First-principles data

According to DFT (PBEsol), YMg5Ca2 (I4/mmm, no. 139) has a density of states within about 0.4 eV of the Fermi level of 0.715 states/eV per atom.
At the HSE06 hybrid DFT level, neutral H in an interstitial position (H_{i}) in ordered BaIn3.5Al0.5 (P-4m2, no. 115) (40 atoms/cell) shows a density of states within about 0.4 eV of the Fermi level of 0.227 states/eV per atom.